DFT results

According to DD-PBE0 on HSE06 geometries, iron substituting for gallium next to calcium substituting for gallium in wurtzite GaN [No. 186] (charge 0, spin 2, about Cs symmetry, nucleus: Ga with 4 N at 1.94 to 1.98 Å, 3.17 Å from the atom with the most spin) has a C_Q(⁶⁹Ga) of 10.0 MHz and a Voronoi atomic spin population ρ of 0.011 electrons.